Calculated properties

HSE06 predicts that B on N's site in wurtzite GaN [P63mc] (charge +4, B relaxed off the site, like an interstitial beside a vacancy) (remark: from a small supercell, whose images affect the defect strongly; the force constants are rough) has a stretching force constant between B and N (the nearest N among the neighbors of B and of its starting site) of 14.3 eV/Å², a stretching force constant between B and N (the 2nd to 3rd nearest N among the neighbors of B and of its starting site) of 13.2 eV/Å², a stretching force constant between B and Ga (the 3 nearest Ga among the neighbors of B and of its starting site) of 7.5 eV/Å², a stretching force constant between B and Ga (the 4th to 5th nearest Ga among the neighbors of B and of its starting site) of 3.1 eV/Å², a stretching force constant between B and Ga (the 6th nearest Ga among the neighbors of B and of its starting site) of 0.4 eV/Å² and a stretching force constant between B and Ga (the 7th nearest Ga among the neighbors of B and of its starting site) of 0.1 eV/Å².